Computed values

orthorhombic As2SSc3 (Immm) / RPA@r2SCAN / formation energy -1.72 eV/atom
MgHg2Cl6 (C2/m) / r2SCAN+rVV10 (remark: doubtful: it includes the strain energy of another functional's geometry) / formation energy -1.25 eV/atom
cubic Cs2H6NaSc (Fm-3m) / hybrid DFT (HSE06) (remark: doubtful: it includes the strain energy of another functional's geometry) / formation energy -0.34 eV/atom
Li4Mg3ZnAs4 (P-43m) / PET-MAD-S 1.6 (machine-learned potential) / formation energy -0.84 eV/atom
monoclinic Be2SeTe3Zn2 (C2) / PET-MAD-S 1.6 (machine-learned potential) / formation energy -0.61 eV/atom
orthorhombic BaCd2CuO4 (Amm2) / DFT-PBEsol / formation energy -1.16 eV/atom
tetragonal COZr2 (P4mm) / hybrid DFT (HSE06) (remark: doubtful: it includes the strain energy of another functional's geometry) / formation energy -1.79 eV/atom
rhombohedral As3GaIn6P4 (R3m) / DFT (LDA) (remark: doubtful: it includes the strain energy of another functional's geometry) / formation energy -0.22 eV/atom